Calculated properties

| formula | space group | method | remark | result |
|---|---|---|---|---|
| SrAgCrSe3 | P21/m | DFT (r2SCAN) | - | opposite-spin valence band edge below the VBM 0.05 eV; onset of opposite-spin states above the bottom of the conduction band 0.57 eV |
| CoCr2Te4 | C2/m | DFT (r2SCAN) | - | PDOS(E_F) of cobalt 3d orbitals per eV per atom of Co 0.49; PDOS(E_F) of chromium 3d orbitals per eV per atom of Cr 0.17; PDOS(E_F) of tellurium 5s orbitals per eV per atom of Te 0.012; PDOS(E_F) of tellurium 5p orbitals per eV per atom of Te 0.30 |
| As2O6PuRb2 | C2/m | DFT (r2SCAN) | - | net magnetization 0.20 T |
| Rh5SnZn2 | I4/mmm | DFT (r2SCAN) | - | g(E_F) 0.51 per eV per atom |
| Ga5IrLaPt | Imm2 | DFT (r2SCAN) | metallic, and in good metals electrons carry most of the heat | K/G 2.44; speed of sound (longitudinal) 4.04 km/s; S-wave velocity V_S 2.08 km/s; mean sound speed 2.33 km/s; characteristic Debye temperature Θ 262 K; glass limit of κ_lat 0.65 W m-1 K-1 |
| ScAm2NbO7 | Imma | DFT (r2SCAN) | - | energy above the convex hull 3 meV atom⁻¹; E_coh per atom 6.53 eV atom⁻¹; crystallographic density D_x 8.42 g cm⁻³; SOC-corrected formation energy -3.375 eV atom⁻¹ |
| Gd2NaO6W | C2/m | r²SCAN+U | - | electron effective mass at 19° from the normal to the ab plane 4.4 m_e; electron effective mass along b 5.4 m_e; electron mass 19° off the a-axis 8.6 m_e |
| IrSn2Y | Cmcm | DFT (r2SCAN) | - | PDOS(E_F) of yttrium 4d orbitals per eV per atom of Y 0.49; PDOS(E_F) of iridium 5d orbitals per eV per atom of Ir 0.48; PDOS(E_F) of tin 5s orbitals per eV per atom of Sn 0.099; PDOS(E_F) of tin 5p orbitals per eV per atom of Sn 0.20 |
| Ba3LaO9Ta2 | P-3m1 | DFT (r2SCAN) | - | CIELAB lightness L* 31; colour parameter a* -4; yellowness (b*) -10; C*_ab 11 |
| BiSn4 | R-3m | r²SCAN+rVV10 | - | plasma energy 9.50 eV; Fermi velocity v_F (rms) 13.5 ×10⁵ m/s; ρλ 7.59 ×10⁻¹⁶ Ω m²; smallest intraband plasma frequency 8.66 eV; highest plasma frequency ω_p in any direction 9.89 eV; ρ × λ (best axis) 6.97 ×10⁻¹⁶ Ω m² |
| InLa4Si | P21/m | DFT (r2SCAN) | - | plasma energy 1.78 eV; Fermi velocity v_F (rms) 2.36 ×10⁵ m/s; ρλ 39.7 ×10⁻¹⁶ Ω m²; smallest intraband plasma frequency 1.64 eV; highest plasma frequency ω_p in any direction 1.87 eV; ρ × λ (best axis) 35.2 ×10⁻¹⁶ Ω m² |
| O7SrV3 | Pnma | r²SCAN+U shifted to the HSE06 gap | - | a-axis refractive index at 589 nm 2.10; refractive index n along [010] at λ = 589 nm 1.91; refractive index n_c at 589 nm 1.86 |